{"compound": "Eu3TiO6", "space_group": "No. 36", "method": "DFT (r2SCAN)", "EFG V_zz (Ti) [×10²¹ V/m²]": -5.35, "Ti quadrupolar asymmetry parameter η_Q": 0.25, "Ti quadrupolar coupling constant C_Q (absolute value) [MHz]": 32.0, "max. NQR freq. (Ti) [MHz]": 6.80}
{"compound": "Ca3Zn2Ge4", "space_group": "No. 12", "method": "DFT (r2SCAN)", "EFG V_zz (Zn) [×10²¹ V/m²]": 2.62, "Zn quadrupolar asymmetry parameter η_Q": 0.43, "Zn quadrupolar coupling constant C_Q (absolute value) [MHz]": 7.72, "max. NQR freq. (Zn) [MHz]": 2.24}
{"compound": "BaGeB2Se6", "space_group": "No. 1", "method": "DFT (r2SCAN)", "EFG V_zz (Ba) [×10²¹ V/m²]": 2.60, "Ba quadrupolar asymmetry parameter η_Q": 0.49, "Ba quadrupolar coupling constant C_Q (absolute value) [MHz]": 14.9, "max. NQR freq. (Ba) [MHz]": 7.72, "EFG V_zz (Ge) [×10²¹ V/m²]": -2.16, "Ge quadrupolar asymmetry parameter η_Q": 0.49}
{"compound": "C14 LuRu2", "method": "DFT (r2SCAN)", "EFG V_zz (Lu) [×10²¹ V/m²]": -0.38, "Lu quadrupolar asymmetry parameter η_Q": 0.00, "Lu quadrupolar coupling constant C_Q (absolute value) [MHz]": 32.5, "max. NQR freq. (Lu) [MHz]": 6.96}
{"compound": "Na2B2S7", "space_group": "No. 15", "method": "DFT (r2SCAN)", "EFG V_zz (Na) [×10²¹ V/m²]": -0.33, "Na quadrupolar asymmetry parameter η_Q": 0.38, "Na quadrupolar coupling constant C_Q (absolute value) [MHz]": 0.826, "max. NQR freq. (Na) [MHz]": 0.423, "EFG V_zz (B) [×10²¹ V/m²]": -0.136, "B quadrupolar asymmetry parameter η_Q": 0.97}
{"compound": "K2Cd2SeS2", "space_group": "C2/m", "method": "r²SCAN+rVV10", "EFG V_zz (K) [×10²¹ V/m²]": 2.79, "K quadrupolar asymmetry parameter η_Q": 0.13, "K quadrupolar coupling constant C_Q (absolute value) [MHz]": 4.07, "max. NQR freq. (K) [MHz]": 2.04, "EFG V_zz (Cd) [×10²¹ V/m²]": 5.61, "Cd quadrupolar asymmetry parameter η_Q": 0.29}
{"compound": "Fr2NaAl3F12", "space_group": "R-3m", "method": "DFT (r2SCAN)", "EFG V_zz (Fr) [×10²¹ V/m²]": -2.76, "Fr quadrupolar asymmetry parameter η_Q": 0.00, "EFG V_zz (Na) [×10²¹ V/m²]": -0.169, "Na quadrupolar asymmetry parameter η_Q": 0.00, "Na quadrupolar coupling constant C_Q (absolute value) [MHz]": 0.425, "max. NQR freq. (Na) [MHz]": 0.212}
{"compound": "LaFe2GeP", "space_group": "No. 107", "method": "DFT (r2SCAN)", "EFG V_zz (La) [×10²¹ V/m²]": -5.04, "La quadrupolar asymmetry parameter η_Q": 0.15, "La quadrupolar coupling constant C_Q (absolute value) [MHz]": 25.1, "max. NQR freq. (La) [MHz]": 5.37, "EFG V_zz (Fe) [×10²¹ V/m²]": -0.94, "Fe quadrupolar asymmetry parameter η_Q": 0.08}